DFT results

Mg-doped Ga$_{32}$In$_4$N$_{36}$ by VASP (HSE06 on PBE+U geometries) → defect level above the VBM 0.2209 eV, E$_b$ (hole capture) 0.000413 eV, log₁₀ of the hole capture rate constant -4.49 cm³/s, optical emission energy E$_{em}$ 2.33 eV